DFT results

| Formula | Symmetry | System | Theory | Remark | N(E) within ~0.2 eV of E_F [states/eV per atom] |
|---|---|---|---|---|---|
| GaPt2Ti | P63/mmc, #194 | (10-10) surface, 10.9 Å thin film | DFT-PBEsol | - | 0.596 |
| AsS2Y3 | P-3m1, #164 | - | vdW-DF2 | - | 0.396 |
| CaPtSi | Pnma, #62 | (010) surface, 6.5 Å thin film | hybrid DFT (HSE06) | - | 0.352 |
| Ag2Pd5Zr | I4/mmm, #139 | (100) surface, 4.0 Å thin film | HSE12 | doubtful | 0.216 |
| Ca3In3Pt2 | P-62m, #189 | (10-10) surface, 12.7 Å thin film | DFT (r2SCAN) | doubtful | 0.508 |
| La5Mg6Sr | - | slab model of the (001) surface, approximately 8 Å thick, {110} in cubic notation | PBEsol+SOC | doubtful | 1.353 |
| Pd2PtSe3Te3 | R3, #146 | isolated sheet, number of layers: 4 | r2SCAN+D3(BJ) | - | 0.384 |
| ZnIn8 | I4/mmm | - | DFT-PBEsol | doubtful | 0.407 |